DFT results

Crystal; Space group; Functional; Result
Y4Ge7; C2221; r2SCAN meta-GGA; worst-axis ρ0λ 39.9 ×10⁻¹⁶ Ω m²
K2Fe2O(BO3)2; P321; HSE06 hybrid DFT; "magnitude of the largest Fe magnetic moment within atomic spheres 3.75 Bohr magnetons; magnitude of the largest O magnetic moment within atomic spheres 0.10 Bohr magnetons"